DFT results

HfO2 in Pca21, No. 29, O–Si complex (O(i)–Si(Hf)), charge -1, spin 1/2, about C1 symmetry, nucleus: O with 1 Si at 1.76 Å, 1 O at 1.98 Å and 2 Hf at 2.13 to 2.26 Å, part of the defect and with the most spin by DD-PBE0 on HSE06 geometries (remark: this charge is never the stable one; the electron may be partly the host's own) -> isotropic ¹⁷O hyperfine coupling a -68.0 MHz, axial ¹⁷O hyperfine coupling b (A∥ = a + 2b) -81.5 MHz, net spin on the atom (in its Voronoi cell) 0.478 electrons